rev-vdW-DF2 run on reaction Ru(dmbd)(CO)3* → Ru(CO)3* + dmbd* on Ru(0001) precovered with 7.5 H per nm², 1.59 nm² cell, dmbd: 2,3-dimethylbutadiene (remark: this method missed its lab check on clean surfaces' barriers; DFT didn't follow the whole path) finished: ETS relative to the gas-phase reactant = -2.15 eV
r²SCAN+rVV10//rev-vdW-DF2 run on decomposition of H2O* to OH* + H* over Mo(110) in the presence of coadsorbed cyclopentadienyl (Cp) at 2.3 nm⁻², 1.75 nm² cell (remark: the same calculation in rev-vdW-DF2 missed its lab check on clean surfaces' barriers; any barrier to entering the layer is left out) finished: ETS relative to the gas-phase reactant = -0.31 eV
r²SCAN+rVV10//rev-vdW-DF2 run on bond cleavage in SiH4* to yield SiH3* and H* on Rh(111) with an acetylacetonate adlayer of 1.3 ligands nm⁻², 1.57 nm² cell, acac: acetylacetonate (remark: the same calculation in rev-vdW-DF2 missed its lab check on clean surfaces' barriers; the path may rise further; only an estimate, as no saddle converged; the slab's lower magnetic state isn't used; further bonds break past the saddle) finished: ETS relative to the gas-phase reactant = -0.19 eV